Simulation summary

Task: estimate the r2SCAN+U result for manganese indium fluoride (MnInF<sub>3</sub>) in Pm-3m.
Answer: K<sub>0</sub> 74 GPa

Task: estimate the r²SCAN result for SrInAl intermetallic in C2/m.
Answer: K<sub>0</sub> 44 GPa

Q: What does r²SCAN give for Ti<sub>5</sub>WPd<sub>4</sub> intermetallic in P4/mmm?
A: The K<sub>0</sub> is 163 GPa.

Task: estimate the r²SCAN result for ScRhIrGa in Pmmm.
Answer: K<sub>0</sub> 193 GPa

Task: estimate the r²SCAN result for Gd5Ru2 in C2/c.
Answer: K<sub>0</sub> 59 GPa

Q: What does r²SCAN give for La2RhGa2 in C2/m?
A: The K<sub>0</sub> is 65 GPa.

Q: What does r²SCAN give for barium aluminum silicide (BaAl<sub>2</sub>Si<sub>2</sub>) in Pnma?
A: The K<sub>0</sub> is 62 GPa.

Task: estimate the r²SCAN result for calcium iron nitride (Ca<sub>6</sub>FeN<sub>5</sub>) in P6<sub>3</sub>/mcm.
Answer: K<sub>0</sub> 83 GPa